First-principles data

Task: estimate the RPBE//r2SCAN+rVV10 result for the reaction ZnEt2 → ZnEt* + Et* (ZnEt2 = diethylzinc) on bare Mo(110) surface (in-plane cell area 1.12 nm²) (remark: r2SCAN+rVV10 missed its lab check on barriers; the saddle may be that of another motion).
Answer: energy barrier with respect to the adsorbed state -0.02 eV and apparent activation energy relative to the separated reactants -0.39 eV

Q: What does r2SCAN+rVV10 give for Cu adatom on freestanding perfect graphene, biaxially stretched by 2% (at the saddle point for penetration through the sheet)?
A: The d⊥ from the sheet mid-plane is 0.37 Å, the Bader charge on the Cu atom is 0.71 e, the shortest Cu–C interatomic distance is 1.85 Å and the sheet deformation energy is 12.37 eV.

Task: estimate the DFT-PBEsol result for monoclinic (P21/c) Hf0.5Zr0.5O2 with Ca on 3.12% of the cation sites, compensating vacancies on 1.56% of the O sites and uncompensated vacancies on 3.12% of the O sites (stress-free, one quasi-random Zr16Hf15CaO61 cell) (remark: not checked against measurements; the gap is narrow, which makes responses unsure).
Answer: mean static k value at fixed strain 22.7, mean high-frequency relative permittivity 5.97, smallest principal static relative permittivity, strain-clamped 17.1, middle principal static relative permittivity at fixed strain 21.0 and maximum principal value of the clamped static dielectric tensor (constant strain) 29.9

Q: What does r2SCAN+rVV10//rev-vdW-DF2 give for CHCHCC* → C₂H₂* + C2* on Al/Rh-terminated RhAl(110) (remark: the same calculation in rev-vdW-DF2 missed its lab check)?
A: The activation energy from the adsorbed reactant is 1.47 eV.

Q: What does r2SCAN+rVV10//rev-vdW-DF2 give for the reaction CH3CH2CH2C* → CH3CH2CHC* + H* on Co/Si-terminated CoSi(100) (remark: the same calculation in rev-vdW-DF2 missed its lab check; the slab's lower magnetic state isn't used)?
A: The activation energy from the adsorbed reactant is 0.75 eV.

Q: What does harmonic transition-state theory on RPBE//rev-vdW-DF2 give for the reaction RhCl(PF3)2* + Si* → Rh(PF3)2* + SiCl* on Si-terminated MnP-type RhSi(011) (axes b < a < c)?
A: The log10(k_rev/s⁻¹) at 300 °C, per site at unit coverages is 7.4.

Task: estimate the ωB97M-V//ωB97X-D3(BJ) result for the gas-phase dissociation SiF⁺ → Si⁺ + F (remark: not checked against measurements).
Answer: energy change on dissociation at 0 K 6.87 eV

Task: estimate the optB88-vdW on rev-vdW-DF2 geometries result for an ordered monolayer of the amine C4H11N (R-NH2 → RNH2*, R = butyl) on bare W(110) (4.72 molecules per nm², 1 per cell) (remark: not checked against measurements; noisy by about 0.05 eV).
Answer: φ (uncoated substrate) 5.07 eV